PET-OMAD-S+D3(BJ) (machine-learned potential) predicts that Si incorporated on the B sublattice in orthorhombic BAl₃As₄ (Amm2) (1 in 4) has a substitutional energy of -1.10 eV. PET-OMAD-S (machine-learned potential) gives P incorporated on the N sublattice (next to 2 Nb and 3 Ta) in hexagonal ordered Ta₀.₅Nb₀.₅N (P6̄) (1 in 18) a substitutional energy of 3.69 eV. PET-OMat-S (machine-learned potential) gives P incorporated on the C sublattice (site 2 of 2) in monoclinic Ta₂NbC₃ (C2/m) (1 in 15) a substitutional energy of 1.34 eV. LDA gives S incorporated on the Sb sublattice in trigonal In₃P₂Sb (P3m1) (1 in 4) (remark: doubtful: it includes the strain energy of another functional's geometry) a substitutional energy of -0.85 eV. PET-OMat-S (machine-learned potential) gives P substituting for Se (site 2 of 2) in Zn3S2Se (Cm) (1 in 6) a substitutional energy of 1.46 eV. r²SCAN+D4+SOC gives S incorporated on the Sb sublattice (site 1 of 2) in trigonal In₃PSb₂ (P3m1) (1 in 8) a substitutional energy of -0.41 eV. MACE-MPA-0 (machine-learned potential) gives Pb incorporated on the Ga sublattice (site 4 of 4) in a sheet of ordered GaSe₀.₇₅S₀.₂₅ (1 in 16) a substitutional energy of 1.32 eV. PBE gives O incorporated on the N sublattice in orthorhombic Zr₂CN (Pmmm) (under +3% of biaxial strain in the (100) plane ({110} on the underlying cubic axes), 1 in 8) (remark: doubtful: it includes the strain energy of another functional's geometry) a substitutional energy of -1.45 eV. r²SCAN+D3(BJ) predicts that N incorporated on the O sublattice (site 3 of 4) in monoclinic K₆Si₂O₇ (P2₁/c) (1 in 14) (remark: doubtful: it includes the strain energy of another functional's geometry) has a substitutional energy of 5.29 eV. PBEsol predicts that Br incorporated on the Se sublattice in hexagonal WSSe (P6̄m2) (1 in 8) (remark: doubtful: it includes the strain energy of another functional's geometry) has a substitutional energy of 1.08 eV. PET-OMat-S (machine-learned potential) predicts that In substituting for Ge in Cu2GeSe3 (Cm) (1 in 5) has a substitutional energy of -0.67 eV. PBE predicts that P incorporated on the C sublattice in hexagonal tungsten carbide (under +0.5% of biaxial strain in the (0001) plane, 1 in 18) has a substitutional energy of 0.92 eV.